Computed values

An O atom (neighbours Zn at 1.98 Å (which has 5 O), In at 2.05 Å (5 O), In at 2.14 Å (6 O), In at 2.21 Å (6 O)) in amorphous oxide with a metal composition of In:Ga:Zn = 1:3:2 (sample 6, generated by quenching, no defect introduced, smeared by 1 eV, energy axis anchored to the peak position measured for ZnO) was studied in r2SCAN with a full core hole (remark: not checked against measurements; a learned potential made the glass), where its O K-edge absorption cross section at the 1st of 3 peaks equals 1.04 Mb, its peak absorption cross section at the oxygen K edge (2nd peak out of 3) equals 0.70 Mb and its photoabsorption cross-section σ at the 3rd of 3 O K-edge peaks equals 0.85 Mb. Within r2SCAN+rVV10, a surface S atom (bonded to Ge, and to Zn of the adsorbate; 0.1 Å below the adsorbate-free surface's top heavy atom) beside the adsorbed product of the step S-H* + ZnEt2 → S-ZnEt* + C2H6 on Ge(100)(2×1) with 0.5 ML SH and 0.5 ML H paired on each dimer, with SH confined to one side of the row (areal coverage of 0.78 per square nanometer) (remark: the product may have lower forms) is found to have a bonded S–Ge distance of 2.21 Å and a S–Zn(ads) bond length of 2.23 Å. The 15 O atoms (those within 4 Å of the defect) at an O vacancy with one H 2.5 Å away (charge -1; as H on metal; the missing O was bonded to 2 In, 1 Ga and 1 Zn; the metals nearest to the vacant site are In at 1.6 Å, Ga at 1.7 Å, Zn at 2.3 Å, In at 2.6 Å and In at 3.5 Å) in amorphous oxide with a metal composition of In:Ga:Zn = 2:3:1 was studied in r2SCAN meta-GGA (remark: not checked against measurements; a learned potential made the glass; metals trap two of the electrons, and in HSE06 such forms are almost never as stable as charge +1; without the cell's charged background, about 0.2 eV higher per unit of positive charge), where its mean O 1s ΔBE (initial state, same atoms, defective minus defect-free) equals -0.11 eV. Within HSE06 hybrid DFT, a Sc-on-Y substitution in cubic Y2O3 (Ia-3) (Y site in a shell of 6 O, mean radius 2.28 Å, charge states 0 and -1 with net moments of 0 μB and 1 μB respectively) (remark: the host itself traps this carrier about as well) is found to have an ε(0/−1) − E_v of 5.42 eV and an E_c − ε(0/−1) of 0.24 eV. gaseous LiMe (name: methyllithium) was studied in binary-encounter-Bethe (BEB) theory on G0W0 levels//ωB97X-D3(BJ) (remark: not checked against measurements), where its σ_ion (total, electron impact, 50 eV) equals 6.70 Å², its σ_ion (total, electron impact, 70 eV) equals 6.59 Å², its σ_ion (total, electron impact, 100 eV) equals 6.06 Å², its σ_ion (total, electron impact, 200 eV) equals 4.47 Å², its σ_ion (total, electron impact, 500 eV) equals 2.49 Å² and its σ_ion (total, electron impact, 1000 eV) equals 1.48 Å². the reaction Sc(cyclo[C(CH2)CHCHCHCH])(MeCp)2* → Sc(MeCp)2* + cyclo[C(CH2)CHCHCHCH]* on Sc/Si-terminated ScSi(010) (axes c < a < b) was studied in harmonic transition-state theory on RPBE//rev-vdW-DF2 (remark: an adsorbate's ring lies on the surface, and has nearly left its metal), where its 200 °C forward rate constant, log10(k/s⁻¹) equals 9.3, its 300 °C forward rate constant, log10(k/s⁻¹) equals 10.1 and its 400 °C forward rate constant, log10(k/s⁻¹) equals 10.6. Within optB88-vdW//rev-vdW-DF2, the decomposition of adsorbed CH3CH2CHC to adsorbed CH3CHCHC and adsorbed H on silicon-terminated HfSi(210) (indexed with b < c < a) (remark: the same calculation in rev-vdW-DF2 missed its lab check) is found to have an E_a from the adsorbed reactant of 0.56 eV. Within HSE06 on r2SCAN+rVV10 geometries, monoclinic (P21/c) ZrO2 with Y on 12.5% of the cation sites, Ge on 6.25% of the cation sites and compensating vacancies on 3.12% of the O sites (stress-free, one quasi-random Zr26Y4Ge2O62 cell) (remark: not checked against measurements; the polar phase is strongly distorted) is found to have a shift of the highest occupied level from its position in the polar Pca2_1 phase, using anion alignment of -0.07 eV and a CBM relative to the polar Pca21 phase's CBM, anion-aligned of -0.37 eV. a single Mo adatom on Pt(111) with a quarter monolayer of S was studied in transition-state theory on RPBE (remark: not checked against measurements; the adatom is metastable, as it's lower once it enters or rearranges the surface; it has partly or wholly broken a bond of the surface; the added element's arrangement is assumed; the prefactor is assumed, and may be tenfold off), where its adatom hop rate per path along the easy diffusion direction at 25 °C equals 71000 s⁻¹, its adatom hop rate per path along the easy diffusion direction at 100 °C equals 3.5e+06 s⁻¹, its adatom hop rate per path along the easy diffusion direction at 250 °C equals 3.2e+08 s⁻¹ and its adatom hop rate per path along the easy diffusion direction at 400 °C equals 4.2e+09 s⁻¹. Within r2SCAN on r2SCAN+rVV10 geometries, a surface Mo atom (bonded to 10 Mo, and to Cl of the adsorbate; level with the adsorbate-free surface's top heavy atom; one of 3 alike) beside intact adsorbed WOCl4 on bare Mo(110) (coverage 0.89 per nm²) (remark: partly dissociated, with a bond stretched by over 18%; at best metastable, as a reacted form is lower) is found to have a ground-state QTAIM charge of Mo of 0.12 e and a Q_Bader of Mo (final state, incl. core-hole charge) of -0.31 e. beryllium- and tin-codoped wurtzite AlN, with 16.7% and 16.7% of cation sites occupied, respectively (stress-free, single Al32Be8Sn8N48 special quasirandom structure, collective polarization reversal through the hexagonal-BN-like intermediate) was studied in r2SCAN+rVV10, where its volume per cation site at the transition state equals 20.55 Å³, its c/a ratio at the transition state equals 1.355 and its theoretical band gap E_g (at the transition state) equals 1.39 eV. Within transition-state theory on rev-vdW-DF2//r2SCAN+rVV10, the reaction O-Fe(iPr-amd)* + HCOOH → O-Fe(O2CH)* + HiPr-amd (co-reactant's ligand exchange; following O-H* + Fe(iPr-amd)2 → O-Fe(iPr-amd)* + HiPr-amd; the grafted Fe is bonded to one O and one OH of the surface; iPr-amd = N,N'-diisopropylacetamidinato) on α-cristobalite SiO2(101) with 4.9 single silanols per nm² (1.63 nm² cell) (remark: r2SCAN+rVV10 missed its lab check on barriers; a lower path may exist; the products lie above the transition state) is found to have a log10 of the surface reaction rate constant in s⁻¹, starting from the adsorbed state, at 100 °C of 11.0, a log10 of the surface reaction rate constant in s⁻¹, starting from the adsorbed state, at 200 °C of 11.5, a log10 of the surface reaction rate constant in s⁻¹, starting from the adsorbed state, at 300 °C of 11.7 and a log10 of the surface reaction rate constant in s⁻¹, starting from the adsorbed state, at 400 °C of 11.9. Within HISS, a Si dangling bond (backed by three Si) near the interface of Al2O3 on Si(001) (0.5 Å into the Si from interface 2, the lower (001) face of Si against Al2O3, total charge 0, reaction: among the atoms of Si-Cl + H2O, a step that breaks Si-Cl, Al-O and O-H and forms Si-O, Al-Cl and O-H) (remark: one path at one site in one model; the products have a lower arrangement; not checked against measurements) is found to have a final-state energy minus the summed energies of the separate neutral passivated site and gas-phase H2O molecule of -0.28 eV. Within HSE06-D3(BJ)//r2SCAN+rVV10, the reaction AlCl3 → AlCl2* + Cl* (dissociative adsorption) on bare m-HfO2(-111) (in-plane supercell area of 1.31 nm²) (remark: r2SCAN+rVV10 missed its lab check on barriers; a higher saddle may lie on the way; the saddle covers only a later part of the step) is found to have an E_act (adsorbed reactants → TS) of 0.39 eV and a saddle-point energy relative to the reactant asymptote of -3.39 eV. The etch step (*GeCl)(*Si)2SiCl + HCl(g) → (*GeCl)(*Si)SiCl2 + *SiH (HCl breaking the Si-Si back bond) on Si0.5Ge0.5(100)-(2×1):Cl (one Cl per dimer atom) (Si site with initial bond lengths Si–Cl 2.05 Å, Si–Si 2.34 and 2.36 Å, Si–Ge 2.47 Å, cleavage of the 2.36 Å bond, 1.22 nm² surface cell) was studied in HSE06-D3(BJ)//r2SCAN+rVV10 (remark: its k-points omit Γ, so the gap may be too wide; one random arrangement of the alloy), where its theoretical band gap of the thin slab before the reaction step, including surface states equals 1.89 eV, its vacuum-referenced highest occupied eigenvalue of the slab prior to the step equals -6.60 eV, its E_LUMO (slab, before reaction, vs. vacuum) equals -4.71 eV, its theoretical thin-slab bandgap (transition state, surface states included) equals 1.91 eV and its theoretical electronic band gap of the product-adsorbed thin slab, with surface states included equals 2.03 eV. Ba- and W-codoped o-HfO2 (Pca2₁), Ba at 3.12% and W at 3.12% of the cation sublattice (fully relaxed, one Hf30BaWO64 SQS, uniform shift-across (SA) switching path through Pbcm, O passing through the cation planes) was studied in DFT (PBEsol) (remark: not checked against measurements), where its ΔE_sw (switching barrier) equals 149.6 meV per formula unit, its total energy change on polarization reversal with the dopant configuration frozen equals 1.0 meV per formula unit and its spontaneous polarization P_s (half the switched charge along c) equals 68.0 μC cm⁻².